First-principles data

compound, symmetry, theory, remark, result
trigonal CoRhAl, #156, PBEsol, without LO-TO splitting, highest-frequency Γ mode without LO–TO splitting 381 cm⁻¹
cubic FeIr7, #225, LDA, -, density of states within about 0.4 eV of the Fermi energy 0.969 states/eV per atom; maximum atom-resolved spin moment 2.475 μB
orthorhombic Re5Si, #65, AM05, -, formation energy 0.10 eV atom⁻¹
SrPtPb6, P4/mmm, r2SCAN, -, mass per unit volume 9.951 g/cm3; mean nearest-neighbour (NN) spacing 3.111 Å; a-axis length 4.858 Å; cell length c 10.79 Å; average first-shell bond length around the Pb site 3.262 Å